NbIr3 (space group Pm-3m), Zn substituting for Ir, 1 in 24
functional: GGA-PBEsol
remark: doubtful
substitution energy: 1.00 eV

(11-20)-oriented trigonal Ir-Co-Ni compound IrCo4Ni3 surface (space group P3m1), t_film = 5.1 Å
functional: HSE12s
calculated Eg: 0.00 eV

Y4PSe2S (space group P2/m)
functional: v2-sregTM
density of states within about 0.4 eV of the Fermi energy: 0.377 states/eV per atom

monoclinic scandium indium aluminum nitride ScInAlN3 (space group C2/c), neutral vacancy on the N sublattice (site 1 of 2), supercell size: 36 atoms, reference: pure elements
functional: r²SCAN
energy of formation: 3.45 eV

(1 1 0)-oriented tetragonal Nb-Au compound Nb3Au2 surface (space group I4/mmm), t_film = 7.2 Å
functional: HSE
remark: doubtful: it includes the strain energy of another functional's geometry
surface formation energy: 1.89 J m-2

orthorhombic Ir-Rh-Au-Zn compound IrRhAu4Zn10 (space group Cmmm)
functional: PET-OMAD-S (machine-learned potential)
formation energy per atom: -0.24 eV atom⁻¹

(1 1 0)-oriented tetragonal vanadium tungsten silicide VW2Si6 surface (space group I4/mmm), t_film = 9.0 Å
functional: r2SCAN+SOC
density of states within about 0.2 eV of the Fermi energy: 0.568 states/eV per atom

trigonal MoTiSTe3 (space group P3m1), vanadium substituting for Ti, 1 out of 4
functional: r2SCAN+rVV10
remark: doubtful: the moment doesn't fit the electron count, so bands are partly filled on this k-mesh
net magnetic moment of the simulation cell (spin only): 1.889 Bohr magnetons
largest on-site spin moment: 1.518 Bohr magnetons